Task: estimate the rev-vdW-DF2 result for solid Co(C12H13)2 (C12H13 has SMILES Cc1cc2c(C)ccc(C)[c-]2c1) (molecular solid, space group: P1̄, formula units per primitive cell: 1).
Answer: mean r(Co–C) 2.100 Å, minimum intermolecular H–H distance 2.05 Å, min. intermol. C-H dist. 2.64 Å and minimum intermolecular C–C distance 3.38 Å